Calculated properties

When trigonal Cu3 In2 [No. 164] is calculated with PBEsol, the formation energy is 0.02 eV per atom.
When cubic Ga1 Ni1 Ta1 [No. 216] is calculated with PBEsol, the bulk modulus is 184 GPa.
When monoclinic Ta1 Ti1 W2 [No. 12] is calculated with HSE06, the lowest optical phonon at the zone centre (negative if imaginary) is 121.3 cm⁻¹.
When tetragonal Al1 Cu2 Mg8 Zn1 [No. 89] (+1% uniaxial strain along [001], other dimensions held) is calculated with HSE06, the density of states within about 0.4 eV of the Fermi level is 0.316 states/eV per atom.